Crystal; Symmetry; System; Method; Remark; Result
ordered In0.875Ga0.125S; Cm, no. 8; -; r2SCAN+D3(BJ); doubtful: it includes the strain energy of another functional's geometry; ΔHf -0.74 eV per atom
galena (PbS); Fm-3m, no. 225; W_Pb, 1 of 16 replaced; r2SCAN+rVV10; -; substitutional energy 3.35 eV
Co2C; Pnnm; Bi substituting for Co, 1 in 16; DFT (r2SCAN); -; "lattice parameter along the a axis 4.144 angstrom; b lattice parameter 4.566 angstrom; c lattice constant 2.980 angstrom; ⟨d⟩ from the doped site to its 3 NNs 2.527 angstrom; lattice volume change on a per-atom basis 5.639 %"
cadmium telluride (CdTe); Pmmn, no. 59; (001) surface plane, d_slab = 13.8 Å; DFT-PBEsol; -; surface energy σ 0.42 J/m^2
calcium oxide (CaO2); C2/c, no. 15; (010) surface plane, d_slab = 3.5 Å; hybrid DFT (HSE06); -; "average nearest-neighbor distance 1.719 angstrom; separation of the film's two opposite outermost atomic planes 1.903 angstrom; smallest interatomic separation 1.461 angstrom"
lithium lutetium telluride (LiLuTe2); P-3m1, no. 164; neutral H_i, pure-element reservoirs, 36-atom supercell; PBEsol+D3(BJ); doubtful: it includes the strain energy of another functional's geometry; formation enthalpy 0.94 eV
(100)-oriented intermetallic AuSn surface; Pnma, no. 62; d_slab = 13.0 Å; hybrid DFT (HSE06); -; work function φ 4.45 eV
BaCuSF; -; slab model of the (100) surface, around 8 angstroms thick, outermost fluorine swapped out for chlorine; N12-SX; -; E_vac − E_VBM 5.06 eV